Calculations on gaseous InFBr2 with rev-vdW-DF2//r²SCAN+rVV10 (remark: only r2SCAN+rVV10 has a lab check's verdict) yield a ΔE_dim per dimer, negative when the dimer is bound of -1.74 eV.

Calculations on gaseous Ga(OCH3)3 with rev-vdW-DF2//r²SCAN+rVV10 (remark: only r2SCAN+rVV10 has a lab check's verdict) yield a ΔE_dim per dimer, negative when the dimer is bound of -1.85 eV.

With rev-vdW-DF2//r²SCAN+rVV10, we obtain for gaseous AlF2I (remark: only r2SCAN+rVV10 has a lab check's verdict) a ΔE_dim per dimer, negative when the dimer is bound of -1.79 eV.